[r2SCAN] MnNiAl2 in P-3m1, neutral Mn vacancy, Mn-rich: formation energy E_f = 0.75 eV